Compound, Case, Functional, Remark, Wave number (harmonic) [cm^-1]
pristine Rh(111) slab, "gain peak (mostly the C-H stretch of CH bonded to two C and Rh) in the infrared difference spectrum (after less before, reacting groups only, field normal to the surface, 20 cm-1 line width) of the step RuCp2 → Ru(C5H5)* + C5H5*, 1.0 nm² cell", r2SCAN+rVV10, such values missed their lab check in r2SCAN+rVV10; the product may have lower forms, 3169